Computed values

Formula & Symmetry & Theory & Result \\
\hline
TiRh2Au & P4/mmm, no. 123 & r²SCAN & distance between the nearest rhodium and gold atoms 2.73 Å; distance between the nearest titanium and rhodium atoms 2.73 Å \\
CaRh3GaSi & P-6m2, no. 187 & r²SCAN & distance between the nearest rhodium and silicon atoms 2.41 Å; distance between the nearest rhodium and gallium atoms 2.46 Å; distance between the nearest calcium and silicon atoms 3.26 Å \\
Ba6Pd3Au & P21/m, no. 11 & r²SCAN & distance between the nearest barium and palladium atoms 3.13 Å; distance between the nearest barium and gold atoms 3.39 Å \\
WRuIr2 & Ama2, no. 40 & r²SCAN & Ir–Ir nearest-neighbor distance 2.69 Å; Ru–Ru nearest-neighbor distance 2.69 Å; distance between the nearest tungsten and ruthenium atoms 2.69 Å \\